Calculated properties

formula; system; theory; remark; net growth per cycle (GPC) of Hf at 100 °C [atoms/nm²]; net growth per cycle (GPC) of Si at 100 °C [atoms/nm²]; net growth per cycle (GPC) of Hf at 200 °C [atoms/nm²]; net growth per cycle (GPC) of Si at 200 °C [atoms/nm²]; net growth per cycle (GPC) of Hf at 300 °C [atoms/nm²]; net growth per cycle (GPC) of Si at 300 °C [atoms/nm²]
thermal ALD of HfSi on Si-terminated HfSi(210) (axes b < c < a) from Hf(CH3O)(MeCp)2(CH3), then Si3H8; doses: 10 Pa for 2 s then 100 Pa for 10 s, with 5 s purges; a mean-field microkinetic model on RPBE//rev-vdW-DF2 (worse than guessing on published processes); "this model missed its lab check; the model has no sink for the precursor's carbon, so any that stays limits growth; no growth of HfSi; that may be false, as this functional puts deposition too far uphill"; 0.00; 0.00; 0.00; 0.00; 0.00; 0.00